Calculated properties

## GaN (gallium(III) nitride) (P6<sub>3</sub>mc), interstitial Na at the core of the pure screw threading dislocation with b = [0001], pure screw, b = [0001] along its own line, minimum-energy core found, single defect in a cell 10.4 Å long along the line
DFT-r2SCAN results
nearest-neighbor distance of Na at the dislocation core, charge state +1: 2.08 Å
Löwdin Q(Na), core site, charge state +1: 0.84 e
distance r from the core center, most stable site, charge state +1: 1.2 Å
excess Voronoi volume of its most stable site in the clean dislocation core, for charge state +1: 3.5 %